DFT results

a-HfO₂/ML-WSe₂, Hf atom (bonded to 7 O at 2.05 to 2.50 Å and 1 Cl at 2.38 Å; bonded to the added Cl; 2.8 Å into the amorphous HfO2 from the interface) at an O dangling bond (backed by one Hf) with Cl in place of the O (charge 0; 1.2 Å into the amorphous HfO2 from the interface) in a stack / PBEsol ΔSCF on HSE06+D3(BJ) geometries (remark: atoms' shifts narrowly missed their lab check; one small model of the interface; the frozen core made Hf's shifts 21% too large in test molecules) / Hf 4f BE shift vs. the same atom without the defect 0.22 eV / Hf 4f ΔBE, initial-state part (with defect minus without, same atom) 0.40 eV / ΔEB^final(Hf 4f), screening term only, vs. the same atom without the defect -0.18 eV
α-quartz SiO₂, nearest-neighbor Hf_Si–Kᵢ pair, charge +1, atom: Hf with 4 O at 1.91 to 1.97 Å, part of the defect / HSE06 ΔSCF on r2SCAN geometries (remark: such values missed their lab check, which had only other elements; the frozen core may make Hf's shifts 10 to 20% too large) / ΔEB(Hf 4f) relative to Hf_Si (q = 0) 0.86 eV
monoclinic HfO2 (space group P21/c), La on Hf's site next to interstitial Cu, charge 0, atom: Hf with 7 O at 2.02 to 2.26 Å and 1 Cu at 2.50 Å, 2.5 Å from the defect / r2SCAN ΔSCF (remark: such values missed their lab check, which had only other elements; the frozen core may make Hf's shifts 10 to 20% too large) / ΔEB(Hf 4f) relative to the perfect crystal -0.32 eV / initial-state component of the hafnium 4f XPS chemical shift, referenced to the defect-free host -0.20 eV / core-hole screening component of the hafnium 4f XPS chemical shift vs. the defect-free crystal -0.12 eV
o-Hf₀.₅Zr₀.₅O₂(100)/a-SiO₂ heterostructure, Hf atom (bonded to 6 O at 1.97 to 2.70 Å and 1 N at 2.05 Å; bonded to the added N; 1.3 Å into the orthorhombic Hf0.5Zr0.5O2 from the interface) at an O vacancy with added N (charge -1; 0.3 Å into the orthorhombic Hf0.5Zr0.5O2 from the interface) in a stack / r2SCAN ΔSCF on HSE06 geometries (remark: atoms' shifts narrowly missed their lab check; one small model of the interface; the alloy is an ordered stand-in; the frozen core made Hf's shifts 21% too large in test molecules) / Hf 4f core-level binding-energy shift relative to the mean line inside the defect-free orthorhombic Hf₀.₅Zr₀.₅O₂ -0.86 eV